PtCuPS2 in #36 by r2SCAN meta-GGA => average phonon frequency 251 cm⁻¹, equivalent Debye temperature for the first phonon frequency moment 482 K, largest gap in the vibrational density of states (VDOS) 54 cm⁻¹, phonon zero-point energy EZP 46.7 meV/atom, gravimetric heat capacity at constant volume (298 K) 0.306 J/(g K)
PdMnAs in #189 by r2SCAN meta-GGA => Mn-projected ⟨ωph⟩ 127 cm⁻¹, Pd-projected ⟨ωph⟩ 94 cm⁻¹, As-projected ⟨ωph⟩ 157 cm⁻¹
CdKCl3 in #62 by r²SCAN+rVV10 => K-projected ⟨ωph⟩ 108 cm⁻¹, Cd-projected ⟨ωph⟩ 101 cm⁻¹, Cl-projected ⟨ωph⟩ 158 cm⁻¹
BaAsF7 in #2 by r2SCAN meta-GGA => Ba-projected ⟨ωph⟩ 93 cm⁻¹, As-projected ⟨ωph⟩ 351 cm⁻¹, F-projected ⟨ωph⟩ 332 cm⁻¹
In3Bi3Se8 in #166 by r²SCAN+rVV10 => Bi-projected ⟨ωph⟩ 67 cm⁻¹, In-projected ⟨ωph⟩ 97 cm⁻¹, Se-projected ⟨ωph⟩ 114 cm⁻¹
9R perovskite BaSiO3 by r2SCAN meta-GGA => Ba-projected ⟨ωph⟩ 125 cm⁻¹, Si-projected ⟨ωph⟩ 455 cm⁻¹, O-projected ⟨ωph⟩ 465 cm⁻¹
RuBiTe in #14 by r2SCAN meta-GGA => Bi-projected ⟨ωph⟩ 102 cm⁻¹, Ru-projected ⟨ωph⟩ 188 cm⁻¹, Te-projected ⟨ωph⟩ 150 cm⁻¹
Ca3BaF8 in #221 by r2SCAN meta-GGA => Ba-projected ⟨ωph⟩ 128 cm⁻¹, Ca-projected ⟨ωph⟩ 206 cm⁻¹, F-projected ⟨ωph⟩ 250 cm⁻¹
Ga6Mn5 in #12 by r2SCAN meta-GGA => Mn-projected ⟨ωph⟩ 178 cm⁻¹, Ga-projected ⟨ωph⟩ 149 cm⁻¹
half-Heusler IrZrAs by r2SCAN meta-GGA => Zr-projected ⟨ωph⟩ 203 cm⁻¹, Ir-projected ⟨ωph⟩ 124 cm⁻¹, As-projected ⟨ωph⟩ 177 cm⁻¹
Ca3NiMnO6 in R-3c by r²SCAN+U => Ca-projected ⟨ωph⟩ 226 cm⁻¹, Ni-projected ⟨ωph⟩ 185 cm⁻¹, Mn-projected ⟨ωph⟩ 358 cm⁻¹, O-projected ⟨ωph⟩ 409 cm⁻¹
Mg2Li2Si4O11 in #2 by r2SCAN meta-GGA => Li-projected ⟨ωph⟩ 325 cm⁻¹, Mg-projected ⟨ωph⟩ 299 cm⁻¹, Si-projected ⟨ωph⟩ 601 cm⁻¹, O-projected ⟨ωph⟩ 517 cm⁻¹
B2H6 in #14 by r²SCAN+rVV10 => B-projected ⟨ωph⟩ 565 cm⁻¹, H-projected ⟨ωph⟩ 1375 cm⁻¹
MoSrO3 in #11 by r²SCAN+U => Sr-projected ⟨ωph⟩ 125 cm⁻¹, Mo-projected ⟨ωph⟩ 253 cm⁻¹, O-projected ⟨ωph⟩ 397 cm⁻¹
RhAs2 in #14 by r2SCAN meta-GGA => Rh-projected ⟨ωph⟩ 200 cm⁻¹, As-projected ⟨ωph⟩ 203 cm⁻¹
CrPSe4 in C2/m by r²SCAN+rVV10 => Cr-projected ⟨ωph⟩ 225 cm⁻¹, P-projected ⟨ωph⟩ 363 cm⁻¹, Se-projected ⟨ωph⟩ 146 cm⁻¹
Sr2Co(SeO3)3 in P-1 by r²SCAN+U => Sr-projected ⟨ωph⟩ 126 cm⁻¹, Co-projected ⟨ωph⟩ 194 cm⁻¹, Se-projected ⟨ωph⟩ 257 cm⁻¹, O-projected ⟨ωph⟩ 415 cm⁻¹
LiYSe2 in R-3m by r2SCAN meta-GGA => Li-projected ⟨ωph⟩ 177 cm⁻¹, Y-projected ⟨ωph⟩ 143 cm⁻¹, Se-projected ⟨ωph⟩ 133 cm⁻¹
MgTeO4 in #65 by r2SCAN meta-GGA => Mg-projected ⟨ωph⟩ 329 cm⁻¹, Te-projected ⟨ωph⟩ 253 cm⁻¹, O-projected ⟨ωph⟩ 480 cm⁻¹
GaAuSe2 in #9 by r²SCAN+rVV10 => Au-projected ⟨ωph⟩ 70 cm⁻¹, Ga-projected ⟨ωph⟩ 170 cm⁻¹, Se-projected ⟨ωph⟩ 162 cm⁻¹
SnSrS3 in #63 by r2SCAN meta-GGA => Sr-projected ⟨ωph⟩ 114 cm⁻¹, Sn-projected ⟨ωph⟩ 131 cm⁻¹, S-projected ⟨ωph⟩ 221 cm⁻¹
CuBiOTe in #129 by r2SCAN meta-GGA => average phonon frequency 148 cm⁻¹, equivalent Debye temperature for the first phonon frequency moment 284 K, largest gap in the vibrational density of states (VDOS) 34 cm⁻¹, phonon zero-point energy EZP 27.5 meV/atom, gravimetric heat capacity at constant volume (298 K) 0.226 J/(g K)
Fe3Sr2O3S2 in #55 by r2SCAN meta-GGA => Sr-projected ⟨ωph⟩ 131 cm⁻¹, Fe-projected ⟨ωph⟩ 170 cm⁻¹, O-projected ⟨ωph⟩ 365 cm⁻¹, S-projected ⟨ωph⟩ 215 cm⁻¹
CsDyMo2O8 in P2/c by r2SCAN meta-GGA => Cs-projected ⟨ωph⟩ 55 cm⁻¹, Dy-projected ⟨ωph⟩ 129 cm⁻¹, Mo-projected ⟨ωph⟩ 285 cm⁻¹, O-projected ⟨ωph⟩ 439 cm⁻¹
PrRb2Cl5 in #62 by r²SCAN+rVV10 => Rb-projected ⟨ωph⟩ 78 cm⁻¹, Pr-projected ⟨ωph⟩ 115 cm⁻¹, Cl-projected ⟨ωph⟩ 152 cm⁻¹
MnBaO2Br in #63 by r²SCAN+U => Ba-projected ⟨ωph⟩ 97 cm⁻¹, Mn-projected ⟨ωph⟩ 271 cm⁻¹, O-projected ⟨ωph⟩ 420 cm⁻¹, Br-projected ⟨ωph⟩ 84 cm⁻¹
SmAsO4 in I41/amd by r2SCAN meta-GGA => Sm-projected ⟨ωph⟩ 148 cm⁻¹, As-projected ⟨ωph⟩ 340 cm⁻¹, O-projected ⟨ωph⟩ 455 cm⁻¹
GaSe2 in #2 by r²SCAN+rVV10 => Ga-projected ⟨ωph⟩ 172 cm⁻¹, Se-projected ⟨ωph⟩ 144 cm⁻¹
Cu2SrF8 in #82 by r2SCAN meta-GGA => Sr-projected ⟨ωph⟩ 118 cm⁻¹, Cu-projected ⟨ωph⟩ 288 cm⁻¹, F-projected ⟨ωph⟩ 311 cm⁻¹
Zn6Mo in #225 by r2SCAN meta-GGA => Mo-projected ⟨ωph⟩ 201 cm⁻¹, Zn-projected ⟨ωph⟩ 139 cm⁻¹
CdHg3Te4 in #31 by r²SCAN+rVV10 => average phonon frequency 87 cm⁻¹, equivalent Debye temperature for the first phonon frequency moment 168 K, largest gap in the vibrational density of states (VDOS) 24 cm⁻¹, phonon zero-point energy EZP 16.3 meV/atom, gravimetric heat capacity at constant volume (298 K) 0.160 J/(g K)
Sn2H3CPO3Cl2 in #2 by r²SCAN+rVV10 => Sn-projected ⟨ωph⟩ 105 cm⁻¹, H-projected ⟨ωph⟩ 1591 cm⁻¹, C-projected ⟨ωph⟩ 711 cm⁻¹, P-projected ⟨ωph⟩ 601 cm⁻¹, O-projected ⟨ωph⟩ 473 cm⁻¹, Cl-projected ⟨ωph⟩ 139 cm⁻¹